* indium gallium oxide (amorphous, 1 In per 5 Ga), O atom (bonded to 1 In and 2 Ga; 2.97 Å from the defect) at an O vacancy (charge 0; the missing O was bonded to 1 In and 2 Ga; nearest metals Ga at 1.5 Å, Ga at 1.7 Å, In at 2.2 Å, Ga at 3.5 Å and Ga at 3.6 Å): HSE06 on r2SCAN geometries (remark: such values missed their lab check; a learned potential made the glass) quadrupole coupling C_Q of ¹⁷O 5.18 MHz
* amorphous Ga-Zn oxide (Ga:Zn = 1:1), O atom (bonded to 1 Ga and 2 Zn; 3.39 Å from the defect) at interstitial H (charge +1; as a hydroxyl; nearest metals Ga at 2.4 Å, Zn at 2.6 Å, Ga at 3.2 Å, Zn at 3.4 Å and Zn at 3.6 Å): HSE06 on r2SCAN geometries (remark: such values missed their lab check; a learned potential made the glass; includes a lasting rearrangement of the glass) quadrupole coupling C_Q of ¹⁷O 4.14 MHz